Task: estimate the r²SCAN result for Cs6Cu3FeTa2Se4S8 (011) in Fddd, No. 70.
Answer: vacuum work function 3.39 eV

Task: estimate the r²SCAN result for Ca3Pt2 (001) in P4/mbm, No. 127.
Answer: vacuum work function 2.60 eV

Task: estimate the r²SCAN result for TiNbAl2 (112) in I4/mmm, No. 139.
Answer: vacuum work function 4.51 eV

Task: estimate the r²SCAN result for TbIr2P (10-1) in P2_1/c, No. 14.
Answer: vacuum work function 4.24 eV

Q: What does r²SCAN give for PtGaSi (100) in P4/nmm, No. 129?
A: The vacuum work function is 4.78 eV.

Task: estimate the r2SCAN+rVV10 result for TaTe2 (0001) in P-62c, No. 190.
Answer: vacuum work function 5.10 eV

Q: What does r2SCAN+rVV10 give for GeTe2 (11-21) in P-3m1, No. 164?
A: The vacuum work function is 4.89 eV.

Task: estimate the r²SCAN result for Sr3Mg3Al8 (123) in Immm, No. 71.
Answer: vacuum work function 3.56 eV

Task: estimate the r²SCAN result for BaNi2P4 (133) in Fddd, No. 70 (non-spin-polarized).
Answer: vacuum work function 3.71 eV

Q: What does r²SCAN give for the (0001) surface of Pd4Bi in R-3m?
A: The vacuum work function is 4.63 eV.

Q: What does r²SCAN give for the (001) surface of ZrSiSe in P4/nmm?
A: The vacuum work function is 4.85 eV.

Q: What does r2SCAN+rVV10 give for LaWB4 (130) in Cmmm, No. 65?
A: The vacuum work function is 3.86 eV.

Q: What does r²SCAN give for the (010) surface of AcSnGe in Cmmm?
A: The vacuum work function is 4.48 eV.

Q: What does GGA-PBEsol give for TaZnGa2 (110) in Cmmm, No. 65?
A: The vacuum work function is 4.27 eV.

Task: estimate the r²SCAN result for CoPdPt (0001) in P-3m1, No. 164.
Answer: vacuum work function 4.97 eV

Task: estimate the r²SCAN result for AcCoSi (110) in P2_13, No. 198 (non-spin-polarized).
Answer: vacuum work function 2.54 eV